First-principles data

According to r²SCAN+rVV10, Sr and Zr co-doped wurtzite AlN (8.33% and 8.33% of cation sites, respectively) (cell and ions relaxed to zero stress, single Al$_{40}$Sr$_4$Zr$_4$N$_{48}$ SQS cell) has an Al effective coordination number of 3.9, a mean bond length at Al sites of 1.906 Å, a Sr effective coordination number of 4.1, a mean bond length at Sr sites of 2.375 Å, a Zr effective coordination number of 4.1 and a mean bond length at Zr sites of 2.076 Å.
At the PBEsol with a finer k-mesh on r²SCAN+rVV10 geometries level, the Pt(111)/wz-Al$_{0.67}$Sc$_{0.33}$N(0001)/Pt(111) heterostructure under short-circuit conditions (8 cation planes thick, ordered alloy with zigzag chains of the rarer cation, fcc Pt strained to fit the film, abrupt single-domain model, with Al in place of all the outermost cations at its top interface, polarized away from the top interface) (remark: the same calculation in HSE06 missed its lab check) shows an electron Schottky barrier height with polarization pointing away from the interface of 1.62 eV, an electron SBH at the interface on the head side of the polarization vector of 1.82 eV, a hole barrier Φ$_h$ at the interface with negative bound polarization charge of 1.21 eV and a Schottky barrier for holes Φ$_{Bp}$ (P toward the contact) of 1.00 eV.